* aqueous [Co(C2H7O7P2)(H2O)4]²⁺ ion, octahedral, singlet, ligand bound by 2 phosphoryl O, protonated at alcohol O and phosphoryl O ×3; ligand, in any protonation state: 1-hydroxyethane-1,1-diphosphonate: B3LYP-D4/C-PCM with no outer waters shortest interatomic distance from Co to the ligand's phosphoryl O 1.883 angstrom, d_max(Co–O_phosphoryl) 1.902 angstrom, length of the shortest Co–OH₂ bond 1.921 angstrom, maximum Co–O(water) bond length 1.933 angstrom